[PBEsol on HSE06 geometries] monoclinic HfO2, Nb atom occupying a Hf lattice site (Nb_Hf), charge -1, spin 1, about C1 symmetry, nucleus: Hf with 7 O at 2.04 to 2.27 Å, 3.41 Å from the atom with the most spin, mean of 2 alike (remark: hardly checked against measurements for such a metal; the isotropic part lacks core polarization): ¹⁷⁷Hf isotropic hyperfine parameter a_iso = 7.05 MHz, ¹⁷⁷Hf dipolar HFC A_dip (A∥ = A_iso + 2A_dip) = -0.14 MHz